r2SCAN+rVV10 run on Ga4P3As in R3m, neutral Ga vacancy (site 5 of 8), 48-atom cell (remark: doubtful) finished: net spin moment of the cell = 0.976 μB
DFT-LDA run on tetragonal SnHgCu2S4 in I-42m, point defect As_Hg, 1 in 4 (remark: doubtful) finished: net spin moment of the cell = 0.001 μB, largest spin moment on one atom = 0.000 μB